Calculated properties

Y2Ga (space group I4/mmm) by HSE -> B<sub>0</sub> 55 GPa
monoclinic WGaS<sub>4</sub> (space group C2/m) by GGA-PBEsol -> B<sub>0</sub> 64 GPa
tetragonal Ir<sub>4</sub>Ni (space group I4/m) by GGA-PBEsol -> B<sub>0</sub> 356 GPa
orthorhombic Mg<sub>3</sub>Hf<sub>3</sub>Cu<sub>3</sub>ZnIn<sub>2</sub> (space group Imm2) by GGA-PBEsol -> B<sub>0</sub> 97 GPa